1. zinc monoxide, Ag_Zn center, charge +1, spin 1, about Cs symmetry, nucleus: Zn with 4 O at 1.95 to 2.02 Å, 3.42 Å from the atom with the most spin, mean of 3 alike: DFT-HSE06 quadrupole coupling eQVzz/h of ⁶⁷Zn 12.0 MHz, field-gradient asymmetry η 0.44, net spin on the atom (in its Voronoi cell) 0.003 electrons, net s spin on the atom (in its PAW sphere) -0.002 electrons, net p spin on the atom (in its PAW sphere) -0.002 electrons, net d spin on the atom (in its PAW sphere) 0.008 electrons